Computed values

r2SCAN predicts that a Ga atom (bonded to 6 O; 3.91 Å from the defect) at an O vacancy (charge +2; the missing O was bonded to 1 In, 1 Ga and 1 Zn; nearest metals Ga at 2.2 Å, In at 2.3 Å, Zn at 2.3 Å, Zn at 2.7 Å and Zn at 3.2 Å) in a-InGaZnO₄ obtained at a quenching rate of 3 K ps⁻¹ (remark: not checked against measurements; a learned potential made the glass; without the cell's charged background, about 0.2 eV higher per unit of positive charge; with the core hole its sign may differ) has an initial-state Ga 1s core-level binding energy shift relative to the Ga average in the defect-free film of 0.16 eV and an initial-state Ga 1s core-level binding energy shift relative to the same atom in the defect-free structure of 0.06 eV.